Computed values

Q: What does r²SCAN+rVV10 give for SbSe4Si (C2/m)?
A: The cell volume per atom is 27.6 Å³ per atom.

Q: What does r²SCAN give for B4CoTa3 (Pmmm) (ISPIN = 1)?
A: The heat of formation is -0.67 eV per atom.

Task: estimate the PBEsol+DMFT at 600 K with a fixed double counting, paramagnetic result for Co3SiTa2 (P63/mmc) (double counting: fixed, bands: pbesol, kelvin: 600).
Answer: gap in the paramagnetic DMFT spectral function 0.0 eV, DMFT mass enhancement 1/Z 1.20, DMFT Sommerfeld coefficient per mole of formula units 17.5 mJ/(mol K²), maximum persistent local moment μ_loc (one Cartesian component, paramagnetic DMFT) 0.14 μB and largest equal-time local moment along one axis in DMFT 1.44 μB

Task: estimate the r²SCAN result for rock-salt MgSe (Fm-3m) (ISPIN = 1).
Answer: cell volume per atom 20.5 Å³ per atom

Q: What does r²SCAN give for Cu3O6Sc (P21/c)?
A: The cell volume per atom is 9.9 Å³ per atom.

Task: estimate the r²SCAN result for Hf6Ge (Pbcm).
Answer: heat of formation -0.16 eV per atom

Task: estimate the r²SCAN result for Nb12CrMn3 (Fm-3).
Answer: shear modulus 82 GPa and modulus of elasticity 209 GPa

Task: estimate the r²SCAN result for Fe4Al5 (P4/m) (remark: not an altermagnet).
Answer: degree of spin polarisation of a current flowing in the best direction 0.00 %, largest altermagnetic splitting between spin-up and spin-down bands 0.00 eV and mean altermagnetic spin-splitting energy ⟨ΔE⟩ 0.000 eV